## amorphous-phase InGaZnO₄, Ga atom (bonded to 4 O; 3.94 Å from the defect) at an O vacancy holding one H (charge +1; as H on metal; the missing O was bonded to 1 In, 1 Ga and 2 Zn; nearest metals Ga at 1.9 Å, In at 2.3 Å, Zn at 2.6 Å, Zn at 3.1 Å and In at 3.6 Å)
LAK on r2SCAN geometries results
remark: such values missed their lab check; a learned potential made the glass; includes a lasting rearrangement of the glass
C_Q(⁷¹Ga): 18.2 MHz

## Hf(NEt2)4 adsorbed on α-cristobalite SiO2(101) with 2.4 OSiMe3 and 2.4 OH per nm², coverage 0.61 per nm², intact
r2SCAN+rVV10 results
remark: one of several forms of this termination
smallest interatomic distance between non-bonded adsorbate Hf and surface H atoms: 3.56 Å